First-principles data

ordered Mg0.5Zn0.5O [No. 12], uniaxial strain ∥ [010]: -1%; PBEsol on HSE06 bands + spin-orbit coupling; one-third of the trace of the electron mobility tensor at room temperature: 261.9 cm²/(V s); μe along the stress axis at room temperature: 257.4 cm²/(V s); mean electron mobility transverse to the applied stress at room temperature: 264.1 cm²/(V s)
SnPtS4 [No. 164]; PBEsol on HSE06 bands + spin-orbit coupling; one-third of the trace of the electron mobility tensor at room temperature: 101.4 cm²/(V s); electron mobility perpendicular to the c axis at room temperature: 119.0 cm²/(V s); electron mobility parallel to c at room temperature: 66.29 cm²/(V s)